r2SCAN meta-GGA predicts that MnIrP in F-43m has a ρ_calc of 10.04 g cm⁻³, an E_hull (compound itself excluded from the hull) of 188 meV atom⁻¹, a crystal binding energy relative to isolated atoms of 5.02 eV per atom and a N(E_F) of 0.30 per eV per atom.